DFT results

crystal, symmetry, system, functional, remark, result, experiment
Sn2GeSeTe2, P3m1, "(11-20) surface, 4.3 Å film", HSE06@PBE, -, E_vac − E_CBM 3.7 eV, -
Al2CS (11-20) surface, R3m, 6.9 Å thick layer, HSE06@PBE, -, IP 5.4 eV, -
Rb2Cs2PCl, R-3m, "Se on the Cl site, site fraction 1/4", DFT-PBEsol, doubtful, net μ_spin per cell 0.001 μ_B; maximum atom-resolved spin moment 0.000 μ_B, -
wurtzite gallium phosphide (10-10) surface, -, 9.9 Å thick layer, DFT-PBEsol, -, IP 5.1 eV, GaP (F-43m): ionisation energy 6.01 eV